Computed values

compound, case, theory, remark, result
complex of one oxygen vacancy and 2 hydrogen atoms near the interface of HfO2 on Si(001), 6.5 Å deep in a-HfO2 from interface 1 (top (001) surface of Si), HSE06, one site in one model; a lower structure may be missing; not checked against measurements, "passivation energy gain relative to 2 free H atoms (positive = bound), for charge +2 both with and without the added atoms 5.48 eV; energy released on binding 2 free H atoms, E_F = E_VBM of Si 5.48 eV; binding energy of 2 H atoms with respect to free atoms, positive for bound, Fermi level at the middle of the Si band gap 5.48 eV"
V_GaH_2 complex near the Al2O3/GaN(0001) interface, "0.8 Å inside GaN from interface 1, Al2O3/GaN on the (0001) Ga face", r²SCAN, one site in one model; the defect moves or rebonds away from this site; includes a wider rearrangement of the stack; not checked against measurements, "passivation energy gain relative to 2 free H atoms (positive = bound), for charge +4 both with and without the added atoms 7.59 eV; passivation energy gain relative to 2 free H atoms (positive = bound), for charge +3 both with and without the added atoms 7.16 eV; passivation energy gain relative to 2 free H atoms (positive = bound), for charge +2 both with and without the added atoms 7.48 eV; binding energy relative to 2 free H atoms (positive if bound), Fermi level at the VBM of GaN 7.25 eV"
"near-interfacial V_O defect containing 2 added H atoms, a-Al2O3 on a-SiO2", 2.6 Å from interface 1 on the amorphous Al2O3 side, HISS, one site in one model; not checked against measurements, "passivation energy gain relative to 2 free H atoms (positive = bound), for charge 0 both with and without the added atoms 6.18 eV; total energy gain from adding 2 free H atoms, with the Fermi level at the bottom of the conduction band of amorphous Al2O3 5.83 eV"
"near-interfacial V_O defect containing 2 added H atoms, a-HfO2 on a-InGaZnO4", 2.0 Å from interface 2 on the amorphous InGaZnO4 side, HSE06, one site in one model; a nearby site is lower; a lower state of another sort isn't counted; a lower structure may be missing; the passivant doesn't stay bonded at the defect; not checked against measurements, "passivation energy gain relative to 2 free H atoms (positive = bound), for charge +2 both with and without the added atoms 5.17 eV; E_bind(2 H) referenced to free atoms, positive for binding, at E_F = E_V of a-InGaZnO4 10.59 eV; E_bind(2 H) referenced to free atoms, positive for binding, at E_F = midgap of a-InGaZnO4 7.97 eV; total energy gain from adding 2 free H atoms, with the Fermi level at the bottom of the conduction band of amorphous InGaZnO4 5.35 eV"
O vacancy with added 2 H near the interface of SiO2 on relaxed Si0.25Ge0.75(001), 0.0 Å from interface 1 on the amorphous SiO2 side, r²SCAN, one site in one model; not checked against measurements, "passivation energy gain relative to 2 free H atoms (positive = bound), for charge 0 both with and without the added atoms 4.69 eV; binding energy relative to 2 free H atoms (positive if bound), Fermi level at the VBM of Si0.25Ge0.75 4.69 eV; binding energy of 2 H atoms with respect to free atoms, positive for bound, Fermi level at the middle of the Si0.25Ge0.75 band gap 4.69 eV; binding energy relative to 2 free H atoms (positive if bound), Fermi level at the CBM of Si0.25Ge0.75 4.69 eV"
V_O + 2H defect close to the a-HfO2/1L-MoS2 interface, 1.1 Å from interface 1 on the amorphous HfO2 side, r2SCAN+rVV10, one site in one model; the defect moves or rebonds away from this site; a lower structure may be missing; not checked against measurements, "passivation energy gain relative to 2 free H atoms (positive = bound), for charge +2 both with and without the added atoms 4.46 eV; binding energy (positive if bound) relative to 2 free H atoms (Fermi level at the CBM of monolayer MoS2) 4.46 eV"
(V_O + 2H) defect near the interface of orthorhombic Hf0.5Zr0.5O2(100) on an amorphous SiO2 layer, "3.0 Å deep in the o-phase Hf0.5Zr0.5O2, relative to interface 1", HSE06, one site in one model; not checked against measurements, "passivation energy gain relative to 2 free H atoms (positive = bound), for charge +1 both with and without the added atoms 3.67 eV; passivation energy gain relative to 2 free H atoms (positive = bound), for charge 0 both with and without the added atoms 5.45 eV; passivation energy gain relative to 2 free H atoms (positive = bound), for charge -1 both with and without the added atoms 5.41 eV; passivation energy gain relative to 2 free H atoms (positive = bound), for charge -2 both with and without the added atoms 5.33 eV; binding energy (positive if bound) relative to 2 free H atoms (Fermi level at the CBM of orthorhombic Hf0.5Zr0.5O2) 5.33 eV"
interfacial As-vacancy–2H complex at the Al2O3/GaAs(001) interface with Ga termination, "1.7 Å into GaAs from interface 1 (cation-terminated top (001) face of GaAs, in contact with Al2O3)", HSE06, one site in one model; the defect moves or rebonds away from this site; includes a wider rearrangement of the stack; a lower state of another sort isn't counted; not checked against measurements, "passivation energy gain relative to 2 free H atoms (positive = bound), for charge +1 both with and without the added atoms 5.14 eV; binding energy relative to 2 free H atoms (positive if bound), Fermi level at the VBM of GaAs 5.14 eV; binding energy of 2 H atoms with respect to free atoms, positive for bound, Fermi level at the middle of the GaAs band gap 5.63 eV"
V_As–2H complex near the Al2O3/cation-terminated In0.5Ga0.5As(001) interface, "2.0 Å into In0.5Ga0.5As from interface 1 (cation-terminated top (001) face of In0.5Ga0.5As, in contact with Al2O3)", r²SCAN, one site in one model; the passivant doesn't stay bonded at the defect; includes a wider rearrangement of the stack; its depth differs with its charge; not checked against measurements, "passivation energy gain relative to 2 free H atoms (positive = bound), for charge +3 both with and without the added atoms 5.55 eV; passivation energy gain relative to 2 free H atoms (positive = bound), for charge +2 both with and without the added atoms 5.32 eV"
an O vacancy with added 2 H near the interface of SiO2 on the polar faces of GaN, "0.7 Å into the amorphous SiO2 from interface 1, the Ga face, (0001), of GaN against SiO2", HISS, one site in one model; the passivant doesn't stay bonded at the defect; not checked against measurements, "binding energy relative to 2 free H atoms (positive if bound), Fermi level at the VBM of GaN 7.91 eV"